r²SCAN+rVV10 gives a (0001) slab in vacuum with 6 cation layers cleaved from bulk wurtzite ZnO (space group P6_3mc) (no adsorbates) (remark: not checked against measurements; the relaxation didn't fully converge; it may have no barrier to the lower form; only metastable) a mean d(M–O_3c) at the P⁻ surface of 1.88 Å and an average net Bader charge of O with 3 cation neighbors at the P− surface of -1.19 e.

r²SCAN+rVV10 gives a (-201)-oriented freestanding β-Ga2O3 (C2/m) film 6 cation layers thick (indexed on a 12.2 × 3.0 × 5.8 Å cell, 2×1 supercell, 2 extra O per face bound as peroxide, per 45 Å² cell) (remark: not checked against measurements) a mean cation–O bond length for 3-coordinate O at the surface of 1.90 Å, an average Bader charge of 3-fold coordinated surface O of -1.27 e, a mean bond length of peroxide O bound to 1 cation (at the surface) of 1.81 Å, a mean Bader charge of peroxide O bound to 1 cation (at the surface) of -0.61 e, a surface mean bond length of peroxide O coordinated to 2 cations of 1.95 Å and a mean Bader charge of O in surface peroxide (O–O) units bound to 2 cations of -0.69 e.